Compound; Case; Functional; Remark; Result
α-cristobalite SiO2(101) with 4.9 single silanols per nm²; "C atom (in C9H23Al2O2; bonded to 3 H and Al; one of 3 alike) of the adsorbed product of the step O-SiMe3* + [AlMe2(OiPr)]2 → O-Al2Me3(OiPr)2* + SiMe4 (earlier: SiMe3(NMe2) binds at O-H and loses NMe2 as HNMe2), coverage 0.61 per nm²"; r2SCAN+rVV10; the product may have lower forms; "shortest bond length C-H 1.09 Å; longest bond length C-H 1.10 Å; bond length C-Al 1.96 Å; height above the adsorbate-free surface's top heavy atom 1.6 Å"
pristine Ru(0001); "C atom (in CH3; bonded to 3 H, and to 3 Ru of the surface) of reacted AlMe2Cl (split into CH3Al (on Ru), CH3 (on Ru) and Cl (on Ru)), surface concentration Γ = 0.99 nm⁻²"; r2SCAN+rVV10; other products may be lower; "shortest bond length C-H 1.11 Å; longest bond length C-H 1.12 Å; bond length C-Ru (to the surface) 2.29 Å; height above the adsorbate-free surface's top heavy atom 1.7 Å"
bare RuAl (110) substrate; "C atom (bonded to 2 H and 2 C; C-C 1.48 to 1.52 Å) of intact adsorbed Ru(EtCp)2, surface concentration Γ = 1.00 nm⁻²"; r2SCAN+rVV10; "partly dissociated, with a bond stretched by over 18%; at best metastable, as a reacted form is lower"; "shortest bond length C-H 1.10 Å; longest bond length C-H 1.14 Å; height above the adsorbate-free surface's top heavy atom 2.7 Å"
clean (1̄11) face of HfO₂ in the monoclinic phase; "C atom (bonded to 2 H, C and Ga; C-C 1.53 Å, C-Ga 1.98 Å) of intact adsorbed GaEt3, surface concentration Γ = 0.76 nm⁻²"; r2SCAN+rVV10; -; "shortest bond length C-H 1.09 Å; longest bond length C-H 1.10 Å; height above the adsorbate-free surface's top heavy atom 2.9 Å"